DFT results

Crystal & Symmetry & System & Functional & Remark & ⁶⁹Ga isotropic hyperfine coupling [MHz] & b(⁶⁹Ga) (axial hf term, A∥ = a + 2b) [MHz] \\
\hline
wurtzite gallium nitride & P6₃mc & substitutional Sc impurity at the Ga site next to a native N interstitial, charge +1, spin 1, about Cs symmetry, nucleus: Ga with 4 N at 1.90 to 1.98 Å, 2.71 Å from the atom with the most spin, mean of 2 alike & HSE06 hybrid DFT & the isotropic part lacks core polarization & 55.4 & 11.6 \\
beta-gallium oxide & C2/m & substitutional vanadium impurity at the Ga site, charge +1, spin 1/2, on the Ga site with 6 O at a mean 2.00 Å, about Cs symmetry, nucleus: Ga with 6 O at 1.92 to 2.15 Å, 3.15 Å from the atom with the most spin, mean of 2 alike & DD-PBE0 on HSE06 geometries & the isotropic part lacks core polarization & 5.22 & 0.59 \\